{"formula": "4H-carborundum", "case": "pair made of a vanadium dopant on a Si site and a S dopant on a C site, 4H polytype, charge +1, spin 1, on the quasi-cubic site of C and the quasi-cubic site of Si, about C3v symmetry, nucleus: V with 4 C at 1.98 to 2.48 Å and 1 S at 2.31 Å, part of the defect and with the most spin", "xc": "DFT-HSE06", "remark": "transition-metal guests' couplings missed their lab check; the orbital term is left out, and may be large", "A_iso(⁵¹V) [MHz]": -94.5, "A_dip(⁵¹V) (A∥ = A_iso + 2A_dip) [MHz]": 41.4}